{"formula": "Ba6AuSn2", "sg": "P21/c", "xc": "r2SCAN", "volume [Å³/atom]": 47.5}
{"formula": "Mg14VSn", "sg": "Amm2", "xc": "r2SCAN", "ΔEf [eV per atom]": 0.01}
{"formula": "La2ScPt4Zn3", "sg": "P-4m2", "xc": "r2SCAN", "colour parameter L*": 76, "CIELAB a* (+ red, − green)": -2, "b* value": 10, "C*ab": 10}
{"formula": "V5MnFe6", "sg": "Cmmm", "xc": "r2SCAN", "magnetic moment [μ_B/atom]": 0.69}
{"formula": "Hf2ZrNi4Bi2Sb2", "sg": "I-42m", "xc": "r2SCAN", "Sb quadrupolar coupling constant CQ (absolute value) [MHz]": 87.6, "highest pure quadrupole resonance frequency of antimony [MHz]": 26.3}
{"formula": "Sc2Ni2Al", "sg": "C2/c", "xc": "r2SCAN", "ΔEf [eV per atom]": -0.58}
{"formula": "PuBe13", "sg": "Fm-3c", "xc": "r2SCAN", "average Pu Bader charge [e]": 1.21, "average Be Bader charge [e]": -0.09}
{"formula": "TiNb2Mn3", "sg": "P4/mmm", "xc": "r2SCAN", "remark": "metallic, and in good metals electrons carry most of the heat", "ratio of bulk modulus to shear modulus": 2.29, "speed of longitudinal sound waves [km/s]": 6.31, "transverse sound velocity [km/s]": 3.32, "average speed of sound [km/s]": 3.71, "T_Debye [K]": 460, "minimal lattice thermal conductivity (k_min) [W/(m·K)]": 1.2}
{"formula": "CsTe2O6", "sg": "Fd-3m", "xc": "r2SCAN", "imaginary part of the interband dielectric function at 3 eV": 0.17, "imaginary part of the interband dielectric function at 5 eV": 1.8}
{"formula": "MgHf", "sg": "P4/nmm", "xc": "r2SCAN", "electron count per formula unit in the interstitial region": 0.09}
{"formula": "half-Heusler HoPtSb", "xc": "HSE06", "remark": "4f levels left out", "calculated minimum vertical gap between the valence and conduction bands [eV]": 0.73}
{"formula": "Cr2Pd9In", "sg": "P4/mmm", "xc": "r2SCAN", "volume [Å³/atom]": 15.2}
{"formula": "Ni2Ga2Si", "sg": "P-3m1", "xc": "r2SCAN", "imaginary part of the interband dielectric function at 3 eV": 15, "imaginary part of the interband dielectric function at 5 eV": 13}
{"formula": "Pd3Ag", "sg": "I4/mmm", "xc": "r2SCAN", "dNN(Pd–Ag) [Å]": 2.78, "closest Pd–Pd contact distance [Å]": 2.78}
{"formula": "ErNi9In2", "sg": "P4/mbm", "xc": "r2SCAN", "volume [Å³/atom]": 13.3}
{"formula": "Sn4SbTeSe2", "sg": "P2/m", "xc": "r2SCAN+rVV10", "ΔEf [eV per atom]": -0.25}
{"formula": "Y3CuAu2", "sg": "P-3m1", "xc": "r2SCAN", "spectral position of the reflectivity minimum [nm]": 530, "dip reflectance [%]": 30}
{"formula": "Sr4OF6", "sg": "P42/nmc", "xc": "r2SCAN shifted to the HSE06 gap", "E_onset (direct absorption, α = 1/μm) [eV]": 5.57, "calculated absorption onset energy minus bandgap [eV]": 0.11, "E_onset (direct absorption, α = 10/μm) [eV]": 6.62, "optical absorption coefficient for vertical transitions at a wavelength of 589 nm [per μm]": 0.00, "limiting efficiency of a 0.5-micrometre-thick solar cell based on the direct absorption spectrum [%]": 0.0}
{"formula": "CaSnSiO5", "sg": "C2/c", "xc": "r2SCAN", "2p orbital population per O atom (occupied states)": 5.2, "centre of gravity of the occupied O 2p states with respect to the top of the valence band [eV]": -2.22}
{"formula": "Sr2FeF6", "sg": "P21/c", "xc": "r2SCAN+U", "splitting between the top valence band and the next same-spin band [eV]": 0.00, "absolute energy difference between the majority- and minority-spin VBMs [eV]": 1.53}
{"formula": "Ag3Zn3Ga", "sg": "P-1", "xc": "r2SCAN", "volume [Å³/atom]": 16.2}
{"formula": "YSc4Rh5", "sg": "P4/mmm", "xc": "r2SCAN", "average Y Bader charge [e]": 1.57, "average Sc Bader charge [e]": 1.58, "average Rh Bader charge [e]": -1.58}
{"formula": "CaGaSn", "sg": "P63/mmc", "xc": "r2SCAN", "average Ca Bader charge [e]": 1.37, "average Ga Bader charge [e]": -0.47, "average Sn Bader charge [e]": -0.90}
{"formula": "C3H6AuIN2S", "sg": "P21/c", "xc": "HSE06", "calculated band gap [eV]": 3.57}
{"formula": "Rb4OSe", "sg": "Fddd", "xc": "r2SCAN+rVV10", "average Rb Bader charge [e]": 0.75, "average O Bader charge [e]": -1.52, "average Se Bader charge [e]": -1.49}
{"formula": "Cs3InCl4", "sg": "Cmcm", "xc": "r2SCAN+rVV10", "n-type DOS effective mass [m₀]": 1.9, "Nc at 300 K [cm^-3]": 6.5e+19, "CB1–CB2 separation [eV]": 0.13, "hole effective mass mp* [m₀]": 1.4, "density-of-states mass md* for holes [m₀]": 2.4, "effective valence band density of states (300 K) [cm^-3]": 9.5e+19}
{"formula": "Zr2MnPd", "sg": "P4/mmm", "xc": "r2SCAN", "4d orbital population per Zr atom (occupied states)": 3.1, "EF-referenced center of mass of the occupied Zr 4d partial DOS [eV]": -2.00, "3d orbital population per Mn atom (occupied states)": 5.6, "EF-referenced center of mass of the occupied Mn 3d partial DOS [eV]": -2.62, "4d orbital population per Pd atom (occupied states)": 9.2, "EF-referenced center of mass of the occupied Pd 4d partial DOS [eV]": -3.69}
{"formula": "SrMgPd2Ga", "sg": "I-4m2", "xc": "r2SCAN", "4d-projected local density of states at the Fermi level per eV per strontium atom": 0.46, "4d-projected local density of states at the Fermi level per eV per palladium atom": 0.18, "4s-projected local density of states at the Fermi level per eV per gallium atom": 0.073, "4p-projected local density of states at the Fermi level per eV per gallium atom": 0.64}
{"formula": "Ba2GdO4", "sg": "I4/mmm", "xc": "r2SCAN", "dNN(Gd–O) [Å]": 2.20, "dNN(Ba–O) [Å]": 2.52}
{"formula": "Li2CaAt4", "sg": "C2/m", "xc": "r2SCAN+rVV10", "electron effective mass along b [m₀]": 0.24, "electron effective mass me* at 4° to [10−1] [m₀]": 0.47, "effective mass of electrons at an angle of 23° to the normal of the ab plane [m₀]": 0.58}
{"formula": "K3AcBr6", "sg": "P21/c", "xc": "r2SCAN+rVV10", "Vzz at the Ac nucleus [×10²¹ V/m²]": 3.75, "Ac quadrupolar asymmetry parameter ηQ": 0.49}
{"formula": "SrPtBi", "sg": "Pnma", "xc": "r2SCAN+rVV10", "average Sr Bader charge [e]": 1.38, "average Pt Bader charge [e]": -1.28, "average Bi Bader charge [e]": -0.10}